DFT results

Task: estimate the GGA-PBE result for Ca2NF (P-3m1).
Answer: conduction-band effective mass 0.37 m0

Task: estimate the PBE+D3 result for Au2SO4 (#70).
Answer: conduction-band effective mass 0.79 m0

Q: What does GGA-PBE give for MgCd3F8 (#71)?
A: The conduction-band effective mass is 0.47 m0.

Task: estimate the GLLB-SC result for Cd3ZnSe2Te2 (#8).
Answer: conduction-band effective mass 0.09 m0